Calculations on L12 NbRh3 with PET-OMat-S (machine-learned potential) yield a frequency of the lowest Γ-point optical mode (negative values denote imaginary frequencies) of 145.2 cm^-1. Experimentally, MgO (phase not stated) has an electronic permittivity of 2.95 (optical frequencies). With GGA-PBEsol, we obtain for MgO [P42/mnm] a frequency of the lowest Γ-point optical mode (negative values denote imaginary frequencies) of 103.3 cm^-1 and an average ε_∞ of 2.946. Calculations on melonite (NiTe2) (uniaxial strain ε = -2% along [0001]) with LDA yield a frequency of the lowest Γ-point optical mode (negative values denote imaginary frequencies) of 87.70 cm^-1. Calculations on SrGa2 [P6/mmm] (+1.6% uniaxial strain along [1-100], other dimensions held) with r²SCAN yield a frequency of the lowest Γ-point optical mode (negative values denote imaginary frequencies) of 81.54 cm^-1. Calculations on GaAlAsSb [P3m1] (-1.6% uniaxial strain along [0001]) with LDA yield a frequency of the lowest Γ-point optical mode (negative values denote imaginary frequencies) of 47.05 cm^-1. Calculations on 1T-VS2 [P-3m1] (keeping the PtS2 lattice) with PBE+D3(BJ) yield a frequency of the lowest Γ-point optical mode (negative values denote imaginary frequencies) of 52.29 cm^-1. With PET-OMAD-S (machine-learned potential), we obtain for RuNi [P4/mmm] ([001]–[100] shear strain: +3%) a frequency of the lowest Γ-point optical mode (negative values denote imaginary frequencies) of 187.1 cm^-1. With PET-MAD-S 1.6 (machine-learned potential), we obtain for Y2ScAlN4 [P2/m] a frequency of the lowest Γ-point optical mode (negative values denote imaginary frequencies) of -72.92 cm^-1. Calculations on ZnIn2SiO6 [P4/mmm] with r²SCAN yield a frequency of the lowest Γ-point optical mode (negative values denote imaginary frequencies) of -270.4 cm^-1. Calculations on HfZr2TiSe8 [I-42m] with GGA-PBEsol yield a frequency of the lowest Γ-point optical mode (negative values denote imaginary frequencies) of -27.15 cm^-1. Calculations on NbF5 [I4/m] with PBE+D3(BJ) yield a frequency of the lowest Γ-point optical mode (negative values denote imaginary frequencies) of -124.3 cm^-1, an average ε_∞ of 2.359, a long-wavelength index of refraction (isotropic average) of 1.536 and a n_e − n_o of 0.001. With PET-OMat-S (machine-learned potential), we obtain for RhCo2Ni [Pmm2] a frequency of the lowest Γ-point optical mode (negative values denote imaginary frequencies) of 126.5 cm^-1. With PBE+D3, we obtain for Al2NP [R3m] (+0.5% uniaxial strain along [11-20]) a frequency of the lowest Γ-point optical mode (negative values denote imaginary frequencies) of 154.1 cm^-1. Calculations on B2NP [R3m] (+2% biaxial strain in the (0001) plane) with LDA yield a frequency of the lowest Γ-point optical mode (negative values denote imaginary frequencies) of 291.4 cm^-1. Calculations on GaAl4PAs4 [R3m] (-1% biaxial strain in the (0001) plane) with GGA-PBE yield a frequency of the lowest Γ-point optical mode (negative values denote imaginary frequencies) of 49.17 cm^-1, an average ε_∞ of 9.798 and a long-wavelength index of refraction (isotropic average) of 3.130. With PET-OMat-S (machine-learned potential), we obtain for CoCuGa2 [Pmn21] a frequency of the lowest Γ-point optical mode (negative values denote imaginary frequencies) of 82.20 cm^-1.